Computed values

formula	symmetry	case	theory	remark	result
amorphous InGaZnO4	-	In atom (neighbours O at 2.08, 2.12, 2.23, 2.33 and 2.35 Å; nearest metal Ga at 2.83 Å; 3.31 Å from the defect) with the most spin in its sphere at an O vacancy holding one H (charge 0; as H on metal; the missing O was bonded to 1 In, 2 Ga and 1 Zn; nearest metals Ga at 1.8 Å, Zn at 2.1 Å, In at 2.3 Å, Ga at 2.4 Å and In at 3.3 Å)	HSE06 on r2SCAN geometries	a learned potential made the glass; it may ionize in a larger cell; this form is never the stable one in HSE06	s-channel spin population in the atom's projector augmented-wave sphere 0.128 electrons; p-orbital spin population in the atom's PAW sphere 0.056 electrons; local d spin magnetization in the PAW sphere 0.009 electrons
hydroxylated wurtzite-phase ZnO(10-10) carrying 3.0 terminal and 3.0 bridging OH with 3.0 co-adsorbed H<sub>2</sub>O per nm²	-	C atom (in C2H6Ga; bonded to 3 H and Ga; one of 2 alike) of the adsorbed product of the step O-H* + GaMe3 → O-GaMe2* + CH4, adsorbed at a surface density of 0.75 × 10¹⁴ per cm²	PBEsol ΔSCF on r2SCAN+rVV10 geometries	not checked against measurements; the product may have lower forms	C 1s core-level shift (CLS) referenced to C with 3 H and one Ga as bonded neighbors in the free TMGa molecule -1.18 eV
Ga<sub>2</sub>O<sub>3</sub> in the amorphous phase	-	O atom (bonded to 4 Ga; to 3 Ga without the defect; 2.11 Å from the defect) at an O vacancy holding one H (charge -1; as H on metal; the missing O was bonded to 3 Ga; nearest metals Ga at 1.7 Å, Ga at 1.7 Å, Ga at 2.0 Å, Ga at 3.3 Å and Ga at 3.3 Å)	LAK on r2SCAN geometries	such values missed their lab check; a learned potential made the glass; metals trap two of the electrons	C_Q (e²qQ/h) of ¹⁷O 3.21 MHz
clean (001) surface of tetragonal, β-Mo<sub>2</sub>N-structured W<sub>2</sub>N	-	ordered monolayer of the amine C4H11N (R-NH2 → RNH2*, R = butyl), packing density 3.64 molecules/nm², 2 per supercell	rev-vdW-DF2	-	no. of gauche bonds in tails 0 per cell; mean count of surface attachment bonds 1 per molecule; mean bonding distance between nitrogen in the molecule and tungsten in the surface 2.27 Å
Ru(0001), with a quarter layer of O in hcp hollows (2×2)	-	gain peak (mostly the symmetric C-H stretch of CH3 bonded to C) in the infrared difference spectrum (after less before, reacting groups only, field normal to the surface, 20 cm-1 line width) of the step ZnEt2 → ZnEt* + Et*, cell area 1.0 nm²	r2SCAN+rVV10	not checked against measurements; the product may have lower forms	per-cell gain in infrared absorption intensity, given as that of one equally tall line 6.6 km/mol
bare Rh(111) slab	-	surface Rh atom (bonded to 9 Rh, and to Cl of the adsorbate; level with the adsorbate-free surface's top heavy atom; one of 6 alike) beside reacted WOCl4 (split into Cl2OW (on Rh) and 2 × Cl (on Rh)), adsorbed at a surface density of 1.01 × 10¹⁴ per cm²	r2SCAN+rVV10	other products may be lower	shortest Rh-Rh bond distance 2.61 Å; maximum bond distance r<sub>max</sub>(Rh–Rh) 2.76 Å; d(Rh–Cl_ads) 2.42 Å
gaseous P(NH2)	-	name: amidophosphorus	binary-encounter-Bethe (BEB) theory on G0W0 levels//ωB97X-D3(BJ)	not checked against measurements; a ground state's spin is unsure	peak position of the electron-impact ionization cross section 63 eV
bare molybdenum (110) substrate	-	band of the antisymmetric W-C stretch of C bonded to O and W (one mode per cell) at the reacting site after the step W(CO)6 → W(CO)5* + CO*, cell area 1.1 nm²	r2SCAN+rVV10	not checked against measurements; the product may have lower forms	per-cell infrared absorption intensity for light polarized normal to the surface 0.1 km/mol
α-cristobalite SiO2(101) with 4.9 single silanols per nm²	-	Zr atom (in C6H17N3Zr; bonded to 3 N and C, and to 2 O of the surface) of the adsorbed product of the step O-Zr(NMe2)3* + O → O-Zr(NMe2)2(NMeCH2)* + OH (earlier: Zr(NMe2)4 binds at O-H and loses NMe2 as HNMe2), coverage 0.61 per nm²	r2SCAN on r2SCAN+rVV10 geometries	the product may have lower forms	Bader charge on Zr in the ground state 2.41 e; Bader charge on core-ionised Zr, counting the hole's positive charge 2.31 e; on-site spin magnetic moment μ<sub>s</sub> of Zr (ground state, no core hole) 0.08 μB; local spin moment of Zr in the presence of the core hole 0.23 μB; increase in the adsorbate's Bader electron population with the core hole (an overestimate of the charge transfer) 0.21
diamond cubic silicon	-	complex of a substitutional platinum impurity and lithium at an interstitial site, charge 0, Cs but nearly C3v symmetry, local vibrational mode: the only one	PBEsol at r2SCAN's lattice	the ground state's spin is unsure; may depend on the cell's size and k-points	ν<sub>harm</sub> 515 cm^-1
amorphous In-Ga-Zn oxide (In:Ga:Zn = 1:4:1)	-	O atom (bonded to 1 In and 2 Ga; to 1 In, 2 Ga and 1 Zn without the defect; 3.44 Å from the defect) at interstitial H (charge +1; as a hydroxyl; nearest metals Ga at 2.2 Å, Zn at 2.4 Å, Ga at 2.7 Å, In at 2.8 Å and In at 2.9 Å)	r2SCAN	not checked against measurements; a learned potential made the glass; without the cell's charged background, about 0.2 eV higher per unit of positive charge; with the core hole its sign may differ	O 1s binding energy shift without final-state effects, relative to the O average in the defect-free film 0.38 eV; initial-state O 1s core-level binding energy shift relative to the same atom in the defect-free structure 0.37 eV
(100)-oriented orthorhombic Hf<sub>0.5</sub>Zr<sub>0.5</sub>O<sub>2</sub> on amorphous SiO<sub>2</sub>	-	O vacancy (charge 0; 3.0 Å into the orthorhombic Hf0.5Zr0.5O2 from the interface; nearest its centre are Hf at 2.1 Å, Zr at 2.1 Å and Zr at 2.3 Å) in a stack	PBEsol on HSE06 geometries	atoms' shifts narrowly missed their lab check; one small model of the interface; the alloy is an ordered stand-in	change in initial-state Hf 4f binding energy caused by the defect at one atom 2.1 Å from its centre -0.11 eV; change in initial-state Zr 3d binding energy caused by the defect at one atom 2.1 Å from its centre -0.05 eV; change in initial-state Zr 3d binding energy caused by the defect at one atom 2.3 Å from its centre -0.26 eV; change in initial-state Hf 4f binding energy caused by the defect at one atom 2.5 Å from its centre -0.24 eV; defect-induced O 1s BE shift without final-state effects (one atom 2.5 Å from the defect center, lower signed value of the 2 site types there) 0.07 eV; initial-state ΔBE(O 1s) due to the defect (single atom, higher ΔBE of 2 site types 2.5 Å from defect center) 0.16 eV
In<sub>2</sub>O<sub>3</sub> in the amorphous phase	-	O atom (of a hydroxyl; neighbours In at 2.34 Å (which has 6 O), In at 2.37 Å (6 O), In at 2.38 Å (5 O), In at 2.48 Å (6 O); H at 0.983 Å; 0.98 Å from the defect) at interstitial H (charge -1; as a hydroxyl; nearest metals In at 2.4 Å, In at 2.6 Å, In at 2.6 Å, In at 2.9 Å and In at 2.9 Å)	HSE06 ΔSCF on r2SCAN geometries	a learned potential made the glass; it may ionize in a larger cell; metals trap two of the electrons, and in HSE06 such forms are almost never as stable as charge +1; includes a lasting rearrangement of the glass; without the cell's charged background, about 0.2 eV higher per unit of positive charge	O 1s binding energy relative to the average for oxygen in the defect-free film 1.09 eV
the gas-phase protolysis Hf(N(CH3)2)4 + (CH3)2NNH2 → Hf(CH3N(CH3)NH)(N(CH3)2)3 + HN(CH3)2	-	-	r2SCAN-D4//ωB97X-D3(BJ)	the same calculation in ωB97M-V missed its lab check on activation energies	H(TS) − H(separated reactants) at 298 K on the singlet (S = 0) surface -30.6 kJ/mol
hexagonal hafnium diboride	P6/mmm, hexagonal	zirconium substitutional on hafnium, element-rich limits at μ<sub>i</sub> = μ<sub>i</sub>(pure element) or where a vacancy formation energy reaches zero, other compounds neglected	RPBE on r2SCAN geometries	not checked against measurements; may not be converged with the cell's size	Zr impurity formation energy in the Hf-rich limit, referenced to bulk Zr -0.06 eV; Zr impurity formation energy in the B-rich limit, referenced to bulk Zr -2.99 eV
cleavage of the Ge–Ge bond in the Ge cluster model Ge(GeH<sub>3</sub>)(OH)F-GeH<sub>3</sub> by aqueous HF<sub>2</sub>⁻	-	plus 3 explicit H2O, etchant conc. 1 M, proceeding associatively	PBE0-D3(BJ)/SMD//B3LYP-D4	this method missed its lab check; the vibrations don't confirm a saddle	Gibbs activation energy ΔG‡ of TS1 measured from the separate reactants (2 H transfers with formation of the Ge-F bond, 25 °C) 35.2 kJ/mol
amorphous In-Ga-Zn oxide (In:Ga:Zn = 3:1:1)	-	H atom (of a hydroxyl; nearest O at 1.023 and 1.45 Å; its O has Ga at 1.88 Å (which has 4 O), Zn at 2.15 Å (5 O), In at 2.32 Å (6 O)) at interstitial H (charge +1; as a hydroxyl; nearest metals In at 2.5 Å, Ga at 2.6 Å, Zn at 2.6 Å, In at 2.6 Å and In at 2.7 Å)	LAK on r2SCAN geometries	such values missed their lab check, which had only other elements; a learned potential made the glass	nuclear quadrupole coupling constant C_Q of ²H 0.135 MHz; EFG tensor asymmetry 0.05
C at the coincidence interface of Ir(111) with β-Si3N4(0001)	-	one solute atom per 1.60 nm², matched at 25:3 surface cells, rotated by 30°, Si3N4 strained by 3.2% and 3.2%	PBEsol	not checked against measurements; an idealized interface, with no sites tried inside the Si3N4; may include a gain of the host's own	min E<sub>seg</sub> vs. interstitial solute in bulk Ir (E<sub>seg</sub> < 0: segregation favored) -2.93 eV
interstitial H in amorphous In-Al-Zn oxide (In:Al:Zn = 3:1:2)	-	154-atom sample no. 3	r2SCAN + transition-state theory	a learned potential made the glass; the activation energy is too high, to judge by measurements on In-Ga-Zn oxides	activation energy of diffusion for the defect in the +1 charge state, 100–400 °C 1.38 eV; log10 of the diffusion pre-exponential factor D<sub>0</sub> in cm²/s, charge state +1, 100 to 400 °C -0.8
a free-standing (011) film of 8 cation layers cut from polar orthorhombic (Pca21) HfO2	-	polar axis c, 1×2 cell, with 1 × (O²⁻ added on the positive face and O²⁻ taken off on the negative face) per 74 Å² cell	PBEsol on r2SCAN+rVV10 geometries	not checked against measurements; the bare film is only metastable	E(film with charges on its faces) − E(bare film), per charge pair -1.356 eV
Cl elimination from adsorbed SiH<sub>3</sub>Cl to adsorbed SiH<sub>3</sub> on Si-terminated NbSi<sub>2</sub>(10-12) already carrying 9.1 Cl/nm²	-	surface cell area 1.53 nm²	harmonic transition-state theory on RPBE//rev-vdW-DF2	the surface itself rearranges; the layer rearranges into a lower form than its reference; an adsorbed state may be short-lived; the layer has a lower arrangement that the search missed; the barrier may be too high, as the path starts above the reactants' lowest state; counts from the reactant's rearranged layer; the top may be too high, as its layer is in a higher form than the reactant's; the search may have missed a lower arrangement of the layer; may include a further rebuilding of the surface; the reactant is unbound in this method, so this means little	log10 k<sub>fwd</sub> (s⁻¹) at 200 °C -23.7; log10 k<sub>fwd</sub> (s⁻¹) at 300 °C -17.7; log10 k<sub>fwd</sub> (s⁻¹) at 400 °C -13.5
Hf<sub>2</sub>Si<sub>2</sub>O<sub>5</sub>N<sub>2</sub> glass	-	one Ar atom, at rest in the lowest-energy site of one cell, centered 2.61 Å from the nearest atom of the pristine glass, shortest contact Ar–O 2.81 Å	r2SCAN+rVV10	a learned potential made the glass	Bader charge on Ar -0.02 e; max. glass-atom displacement 0.22 Å; energy cost of deforming the glass 0.10 eV
a Ga vacancy near the interface of pseudomorphic Al0.5Ga0.5N on GaN(0001)	-	4.2 Å into the GaN from interface 2, the N face, (000-1), of GaN against Al0.5Ga0.5N, at a site bonded to 4 N	TASK	one site in one model; a metastable level in HSE06; a broken-symmetry spin state; the same calculation in HSE06 missed its lab check	E<sub>t</sub> − E<sub>v</sub> (+1/0), GaN 0.06 eV
amorphous indium gallium oxide with an atomic In:Ga ratio of 1:1	-	Ga atom (bonded to 4 O at 1.82 to 1.91 Å) (the 2nd highest in coupling of 3 such), defect-free, melt-quenched sample 6	r2SCAN	such values missed their lab check; a learned potential made the glass	quadrupole interaction constant C_Q of the ⁷¹Ga nucleus 12.4 MHz; EFG tensor asymmetry 0.77
CH3CH2SH on pristine InAs(110)	-	molecular adsorbate, areal density 0.64 nm⁻²	rev-vdW-DF2//r2SCAN+rVV10	the same calculation in r2SCAN+rVV10 missed its lab check	E<sub>ad</sub> (negative values indicate attraction to the surface) -0.83 eV
extra Sc atom in organosilicate glass (SiCOH) with one methyl group to three Si	-	charge state q = +1, lowest-energy site per supercell, averaged over supercells	r2SCAN	this method missed its lab check; the glass is a bond-switching model	shortest Sc–X distance (X = any atom) 1.88 Å
amorphous indium zinc oxide with an atomic In:Zn ratio of 1:3	-	O atom (bonded to 2 In and 2 Zn at 1.95 to 2.18 Å), defect-free, melt-quenched sample 7	r2SCAN	such values missed their lab check; a learned potential made the glass	C_Q (e²qQ/h) of ¹⁷O 3.70 MHz; EFG tensor asymmetry 0.20
a Si dangling bond (backed by two O and one Si) with added S near the interface of SiO2 on Si(001) (model 2)	-	0.9 Å into the amorphous SiO2 from interface 1	HSE06	one site in one model; a nearby site is lower; a lower state of another sort isn't counted; the site was built around H, so may be tight; a lower structure may be missing; the passivant also bonds to other atoms; includes a wider rearrangement of the stack; its rebonding leaves an atom further out short of a bond; not checked against measurements	S binding energy at fixed charge state q = 0 (free-atom reference, positive = bound) 3.84 eV
C dangling bond with three Si back-bonds and added OH near the SiO<sub>2</sub> interface on the polar faces of 4H-SiC	-	depth 0.9 Å in the 4H-SiC, SiO<sub>2</sub> on C-face (000-1), interface 2	HISS	one site in one model; the site was built around H, so may be tight; a lower structure may be missing; its depth differs with its charge; not checked against measurements	binding energy (positive if bound) relative to a free OH radical, charge 0 before and after 2.67 eV; binding energy (positive if bound) relative to a free OH radical (Fermi level at the VBM of 4H-SiC) 2.67 eV; binding energy (positive if bound) relative to a free OH radical (Fermi level at mid-gap of 4H-SiC) 2.67 eV; binding energy (positive if bound) relative to a free OH radical (Fermi level at the CBM of 4H-SiC) 1.27 eV
first intermediate in the aqueous cleavage of the Si-N bond of Si(OSiH3)2(NH2)-NHSiH3 (a cluster model of silicon oxynitride) by H2F3⁻	-	3 further explicit waters, etchant at 1 mol/L, associative path; at this point: adduct	B3LYP-D4/C-PCM	-	distance between the central Si and the leaving N 1.734 Å; silicon–fluorine distance in the new bond 1.744 Å; angle of the new bond relative to the bond to the leaving group 89 degrees
zinc-blende InP	F-43m	O on P's site next to Si on In's site, charge +2, Cs symmetry	r2SCAN	the defect has a further local mode, which wasn't calculated	Si–O bond length at the defect (64-site supercell, single k-point) 1.624 Å; net integrated spin magnetization 0 μB
Ge(100)-(2×1), with one H on each dimer atom	-	etch step (*Ge)2(*GeH)GeBr + HF(g) → (*Ge)2GeBrF + *GeH2 (HF breaking the Ge-Ge dimer bond), 1.28 nm² cell	HSE06-D3(BJ)//r2SCAN+rVV10 with a ωB97M-V cluster correction	r2SCAN+rVV10 missed its lab check on barriers	activation energy from the adsorbed state 1.70 eV; TS energy relative to isolated reactants 1.40 eV; reverse activation barrier 1.83 eV